tetragonal Cu2O (P4_32_12) by SevenNet-0 (machine-learned potential) -> ΔE relative to Pn-3m 35.46 meV per atom